First-principles data

Si2N2O [Cc] by r2SCAN meta-GGA → average distance from Si to its 4 nearest neighbors 1.709 Å